- MnRuPdGa (space group F-43m): r²SCAN manganese 3d occupation number per atom 5.5, occupied Mn 3d band center relative to the Fermi level -2.95 eV, ruthenium 4d occupation number per atom 7.6, occupied Ru 4d band center relative to the Fermi level -2.16 eV, palladium 4d occupation number per atom 9.3, occupied Pd 4d band center relative to the Fermi level -3.84 eV